First-principles data

Task: estimate the GGA-PBEsol result for Ir$_2$Bi$_2$TeS (P2$_1$, No. 4).
Answer: E$_{mix}$ (ref. IrBiTe and IrBiS, both P213) 59.33 meV atom⁻¹

Task: estimate the MS2 result for Ir$_4$Bi$_4$Te$_3$S (R3, No. 146) (remark: doubtful: it includes the strain energy of another functional's geometry).
Answer: E$_{mix}$ (ref. IrBiTe and IrBiS, both P213) 39.35 meV atom⁻¹